First-principles data

ferroelectric LN, substitutional Au on the Nb site
functional: HSE06 hybrid DFT
remark: spin-orbit coupling matters here, and is left out; less sure for a partly filled d or f shell; a charge may not be stable; the host's gap is unsure
(-2/-3) charge transition level above the VBM: 3.39 eV
(-2/-3) charge transition level below the CBM: 1.74 eV
(-3/-4) charge transition level above the VBM: 3.53 eV
(-3/-4) charge transition level below the CBM: 1.60 eV

α-Al2O3 [R-3c], Si on Al's site, net spin 0 μB at charge -1 and 1 μB at charge -2
functional: HISS
remark: it has rearranged away from the named sites; this method missed its lab check
(-1/-2) charge transition level above the VBM: 8.47 eV
(-1/-2) charge transition level below the CBM: 0.97 eV

c-boron nitride, Si interstitial
functional: G0W0 from r²SCAN + r²SCAN relaxation energies
remark: a lower state may be missing; the guest may have taken a host atom's site; not converged with the cell's size; the host's gap may be too narrow; not checked against measurements
(0/-1) charge transition level above the VBM: 5.89 eV

rutile stannic oxide, substitutional Si on the O site
functional: DD-RSH-CAM
remark: an unsure finite-size correction; the host's gap may be too wide
(+6/+4) charge transition level above the VBM: 2.44 eV
(+6/+4) charge transition level below the CBM: 1.70 eV